Relaxed structures from a DFT study of the reaction GeH3Cl(g) → GeH3* + Cl* (dissociative adsorption; the two halves go to facing atoms of two dimer rows) at whichever two nearby dimer atoms give the lowest path (bare Ge and bare Ge) on clean Ge(001)-2×1

They can include metastable forms and reference structures, such as a clean host or a free molecule. Learned potentials proposed many of the starting structures, and made any amorphous part.

A slab (ClGe113H35), relaxed in r2SCAN+rVV10 with the first 64 atoms held:
149
Lattice="16.001 0 0 0 16.001 0 0 0 27.5" pbc="T T F"
H 2 0.829 6
H 6 0.829 6
H 10.001 0.829 6
H 14.001 0.829 6
H 2 3.171 6
H 6 3.171 6
H 10.001 3.171 6
H 14.001 3.171 6
H 2 4.829 6
H 6 4.829 6
H 10.001 4.829 6
H 14.001 4.829 6
H 2 7.171 6
H 6 7.171 6
H 10.001 7.171 6
H 14.001 7.171 6
H 2 8.83 6
H 6 8.83 6
H 10.001 8.83 6
H 14.001 8.83 6
H 2 11.172 6
H 6 11.172 6
H 10.001 11.172 6
H 14.001 11.172 6
H 2 12.83 6
H 6 12.83 6
H 10.001 12.83 6
H 14.001 12.83 6
H 2 15.172 6
H 6 15.172 6
H 10.001 15.172 6
H 14.001 15.172 6
Ge 2 2 7
Ge 6 2 7
Ge 10.001 2 7
Ge 14.001 2 7
Ge 2 6 7
Ge 6 6 7
Ge 10.001 6 7
Ge 14.001 6 7
Ge 2 10.001 7
Ge 6 10.001 7
Ge 10.001 10.001 7
Ge 14.001 10.001 7
Ge 2 14.001 7
Ge 6 14.001 7
Ge 10.001 14.001 7
Ge 14.001 14.001 7
Ge 0 2 8.414
Ge 4 2 8.414
Ge 8.001 2 8.414
Ge 12.001 2 8.414
Ge 0 6 8.414
Ge 4 6 8.414
Ge 8.001 6 8.414
Ge 12.001 6 8.414
Ge 0 10.001 8.414
Ge 4 10.001 8.414
Ge 8.001 10.001 8.414
Ge 12.001 10.001 8.414
Ge 0 14.001 8.414
Ge 4 14.001 8.414
Ge 8.001 14.001 8.414
Ge 12.001 14.001 8.414
Ge 4.05 0.003 9.816
Ge 7.979 0.002 9.818
Ge 15.982 0.002 9.822
Ge 4.019 4.001 9.831
Ge 7.946 4 9.831
Ge 12.013 3.996 9.828
Ge 15.939 4.001 9.824
Ge 4.054 7.997 9.819
Ge 7.98 8 9.822
Ge 12.05 8.006 9.834
Ge 15.981 8 9.825
Ge 4.013 12 9.822
Ge 7.96 11.999 9.823
Ge 12.039 12.002 9.814
Ge 15.943 12.001 9.824
Ge 12.058 15.998 9.826
Ge 2.025 0.003 11.143
Ge 10.014 0.006 11.144
Ge 1.968 4.004 11.146
Ge 2.027 7.998 11.144
Ge 1.972 11.998 11.148
Ge 10.004 11.984 11.133
Ge 9.976 4.008 11.162
Ge 10.007 7.99 11.16
Ge 6.018 0.021 11.311
Ge 14.029 0.002 11.331
Ge 5.979 4.014 11.34
Ge 13.973 4.006 11.329
Ge 6.019 7.978 11.318
Ge 14.027 7.999 11.332
Ge 5.985 11.995 11.311
Ge 13.982 11.995 11.336
Ge 2.001 2.001 12.534
Ge 2.001 6.002 12.54
Ge 2.001 9.997 12.538
Ge 10.068 10.008 12.536
Ge 2.002 14.003 12.529
Ge 10.079 13.986 12.501
Ge 10.015 1.995 12.55
Ge 9.98 5.994 12.555
Ge 5.954 14.011 12.744
Ge 5.996 2.006 12.793
Ge 14.006 2.005 12.787
Ge 6.022 6.004 12.823
Ge 13.985 6 12.795
Ge 5.968 9.991 12.755
Ge 13.992 9.992 12.797
Ge 14.011 14.006 12.787
Ge 8.06 14.055 14.044
Ge 3.91 1.879 14.131
Ge 11.929 1.897 14.143
Ge 0.088 2.133 14.129
Ge 8.08 2.178 14.142
Ge 0.078 5.873 14.125
Ge 8.126 5.919 14.144
Ge 3.919 6.138 14.134
Ge 11.905 6.169 14.138
Ge 3.912 9.859 14.138
Ge 8.069 9.888 14.054
Ge 11.916 9.851 14.144
Ge 0.084 10.123 14.123
Ge 0.093 13.872 14.125
Ge 3.904 14.137 14.134
Ge 11.923 14.114 14.115
Ge 0.987 0.003 14.916
Ge 9.093 0.1 14.92
Ge 3.011 4.011 14.917
Ge 11.008 4.032 14.909
Ge 0.985 7.997 14.918
Ge 3.02 11.996 14.911
Ge 8.959 11.971 14.876
Ge 8.926 7.943 15.331
Ge 11.426 11.995 15.275
Ge 3.38 0.01 15.749
Ge 0.62 4.005 15.741
Ge 8.626 4.036 15.741
Ge 0.629 11.996 15.734
Ge 11.463 15.994 15.736
Ge 3.379 7.995 15.762
Ge 11.456 8.011 15.817
Cl 7.861 8.07 17.262
Ge 11.742 12.054 17.681
H 13.205 12.371 17.973
H 11.378 10.7 18.277
H 10.86 13.137 18.293

A slab (ClGe113H35), relaxed in r2SCAN+rVV10 with the first 64 atoms held:
149
Lattice="16.001 0 0 0 16.001 0 0 0 27.5" pbc="T T F"
H 2 0.829 6
H 6 0.829 6
H 10.001 0.829 6
H 14.001 0.829 6
H 2 3.171 6
H 6 3.171 6
H 10.001 3.171 6
H 14.001 3.171 6
H 2 4.829 6
H 6 4.829 6
H 10.001 4.829 6
H 14.001 4.829 6
H 2 7.171 6
H 6 7.171 6
H 10.001 7.171 6
H 14.001 7.171 6
H 2 8.83 6
H 6 8.83 6
H 10.001 8.83 6
H 14.001 8.83 6
H 2 11.172 6
H 6 11.172 6
H 10.001 11.172 6
H 14.001 11.172 6
H 2 12.83 6
H 6 12.83 6
H 10.001 12.83 6
H 14.001 12.83 6
H 2 15.172 6
H 6 15.172 6
H 10.001 15.172 6
H 14.001 15.172 6
Ge 2 2 7
Ge 6 2 7
Ge 10.001 2 7
Ge 14.001 2 7
Ge 2 6 7
Ge 6 6 7
Ge 10.001 6 7
Ge 14.001 6 7
Ge 2 10.001 7
Ge 6 10.001 7
Ge 10.001 10.001 7
Ge 14.001 10.001 7
Ge 2 14.001 7
Ge 6 14.001 7
Ge 10.001 14.001 7
Ge 14.001 14.001 7
Ge 0 2 8.414
Ge 4 2 8.414
Ge 8.001 2 8.414
Ge 12.001 2 8.414
Ge 0 6 8.414
Ge 4 6 8.414
Ge 8.001 6 8.414
Ge 12.001 6 8.414
Ge 0 10.001 8.414
Ge 4 10.001 8.414
Ge 8.001 10.001 8.414
Ge 12.001 10.001 8.414
Ge 0 14.001 8.414
Ge 4 14.001 8.414
Ge 8.001 14.001 8.414
Ge 12.001 14.001 8.414
Ge 4.065 0 9.824
Ge 7.99 0 9.828
Ge 12.063 0 9.825
Ge 15.987 0 9.827
Ge 4.015 4 9.825
Ge 7.938 3.999 9.824
Ge 12.014 3.997 9.82
Ge 15.942 3.999 9.821
Ge 4.065 8 9.826
Ge 7.98 8.001 9.823
Ge 12.051 8 9.823
Ge 15.99 8.001 9.825
Ge 4.015 12.001 9.825
Ge 7.938 12.002 9.823
Ge 12.014 12.004 9.819
Ge 15.942 12.002 9.821
Ge 2.033 0.001 11.144
Ge 1.969 4.001 11.145
Ge 9.974 3.999 11.139
Ge 2.034 8.001 11.148
Ge 10.02 8 11.146
Ge 1.969 12 11.145
Ge 9.974 12 11.138
Ge 10.036 0 11.155
Ge 6.031 0 11.332
Ge 14.028 0 11.333
Ge 5.97 4.003 11.331
Ge 13.973 3.992 11.319
Ge 6.029 8 11.338
Ge 14.023 8.001 11.317
Ge 5.97 11.998 11.331
Ge 13.973 12.009 11.319
Ge 1.999 2.001 12.535
Ge 9.993 2.005 12.541
Ge 2.001 6 12.537
Ge 9.958 5.991 12.514
Ge 2 10.002 12.539
Ge 9.957 10.01 12.514
Ge 1.999 14.001 12.532
Ge 9.993 13.994 12.538
Ge 5.996 2.002 12.79
Ge 14 2.002 12.794
Ge 6.007 5.995 12.8
Ge 14.019 5.996 12.769
Ge 6.007 10.006 12.798
Ge 14.018 10.006 12.768
Ge 5.997 13.999 12.792
Ge 14 13.999 12.795
Ge 3.911 1.873 14.13
Ge 11.912 1.863 14.136
Ge 0.086 2.13 14.13
Ge 8.078 2.133 14.137
Ge 0.087 5.868 14.133
Ge 8.105 5.875 14.118
Ge 11.907 6.024 14.057
Ge 3.916 6.132 14.132
Ge 3.917 9.87 14.132
Ge 11.907 9.977 14.056
Ge 0.085 10.129 14.133
Ge 8.103 10.126 14.118
Ge 0.088 13.87 14.128
Ge 8.08 13.866 14.135
Ge 3.91 14.13 14.128
Ge 11.91 14.139 14.134
Ge 0.986 -0.001 14.914
Ge 8.98 0 14.914
Ge 3.013 4.004 14.918
Ge 10.957 3.956 14.943
Ge 0.985 7.999 14.917
Ge 3.013 11.998 14.917
Ge 10.957 12.045 14.944
Ge 8.696 8.001 15.218
Ge 11.201 8.001 15.333
Ge 3.376 0.001 15.743
Ge 11.37 0 15.745
Ge 0.619 3.998 15.748
Ge 3.377 8.002 15.749
Ge 0.62 12.002 15.746
Ge 8.573 4.012 15.759
Ge 8.573 11.988 15.76
Cl 8.053 8.001 17.322
H 13.599 7.969 17.513
Ge 12.073 8.011 17.585
H 11.573 6.789 18.346
H 11.64 9.287 18.297
